At the r²SCAN+rVV10 level, KNa(SH)2 (C2/m) shows an effective mass of holes in the b direction of 0.48 m0, a hole band mass in a direction inclined at 9° to [100] of 1.5 m0 and a hole effective mass at 9° from the c* axis of 13 m0.
At the r²SCAN level, arsenopyrite-type RuSbTe shows a bulk modulus B0 of 118 GPa.